Within r²SCAN, the 12 O atoms (those within 4 Å of the defect) at an O vacancy holding one H (charge +1; as H on metal; the missing O was bonded to 2 Ga and 1 Zn; nearest metals Ga at 1.7 Å, Zn at 2.2 Å, Ga at 2.2 Å, Zn at 2.8 Å and Ga at 3.2 Å) in amorphous indium gallium zinc oxide with an atomic ratio of In:Ga:Zn = 2:3:1 (remark: not checked against measurements; a learned potential made the glass; includes a lasting rearrangement of the glass; without the cell's charged background, about 0.2 eV higher per unit of positive charge) is found to have an initial-state ⟨EB(defect) − EB(no defect)⟩ for the O 1s level of the same atoms of 0.31 eV.
Within r²SCAN, the 14 O atoms (those within 4 Å of the defect) at an O vacancy (charge 0; the missing O was bonded to 3 Ga; nearest metals Ga at 1.6 Å, Ga at 1.7 Å, Zn at 3.4 Å, Zn at 3.4 Å and Ga at 3.5 Å) in amorphous Ga-Zn mixed oxide with a molar Ga-to-Zn ratio of 2:1 (remark: not checked against measurements; a learned potential made the glass; includes a lasting rearrangement of the glass) is found to have an initial-state ⟨EB(defect) − EB(no defect)⟩ for the O 1s level of the same atoms of 0.12 eV.